Hf2TiTe4 (No. 12) / r2SCAN+rVV10 / max. atomic-sphere spin moment m_s: 1.20 Bohr magnetons
ScZr3C2Te2 (No. 156) / r²SCAN / total DOS at the Fermi energy calculated with SOC: 0.34 per eV per atom
LaCeCu2O2Se2 (No. 99) / r²SCAN / magnetization: 0.081 T
Tl3Sr2PaO6 (No. 12) / r²SCAN / electron band mass: 0.64 m_0
ZnC2O4·4H2O (No. 152) / r2SCAN+rVV10 / electron effective mass in the ab plane: 33 m_0 / m_e*[001]: 5.7 m_0
Ba2CuSn3 (Fmmm) / r²SCAN / intraband plasma frequency: 1.26 eV / v_F,rms: 3.26 ×10⁵ m/s / electrical resistivity times electron MFP: 105 ×10⁻¹⁶ Ω m² / minimum plasma frequency: 0.99 eV / plasma frequency along the direction where it is highest: 1.46 eV / resistivity–mean free path product along the best axis: 79.9 ×10⁻¹⁶ Ω m²
C2H8CdCl3N (No. 14) / HSE06 / theoretical bandgap energy: 5.6 eV
Ba2CdTe2F2 (No. 115) / r2SCAN+rVV10 / m_h* (ab plane): 0.66 m_0 / c-axis hole mass m_h,c: 47 m_0
Li2PbPdCl8 (No. 2) / r2SCAN+rVV10 shifted to the HSE06 gap / theoretical onset–gap separation (E_onset − E_gap): 0.24 eV / direct absorption onset at α = 10 μm⁻¹: 2.26 eV / coefficient of direct absorption for 589 nm light: 4.9 per μm / η_max of an ideal 0.5 μm thick solar cell (direct transitions only): 24.9 %
SnSiP3 (No. 62) / r²SCAN / Sn 5s projected DOS at the Fermi level (states/eV per Sn atom): 0.26 / Sn 5p projected DOS at the Fermi level (states/eV per Sn atom): 0.094 / Si 3p projected DOS at the Fermi level (states/eV per Si atom): 0.098 / P 3p projected DOS at the Fermi level (states/eV per P atom): 0.20
CaPdAs2 (No. 63) / r²SCAN / DOS at the Fermi level: 0.33 per eV per atom
TiRhAl (No. 189) / r²SCAN / titanium 3d occupation number per atom: 2.8 / occupied Ti 3d band center relative to the Fermi level: -2.05 eV / rhodium 4d occupation number per atom: 8.3 / occupied Rh 4d band center relative to the Fermi level: -3.27 eV / aluminum 3p occupation number per atom: 2.4 / occupied Al 3p band center relative to the Fermi level: -3.19 eV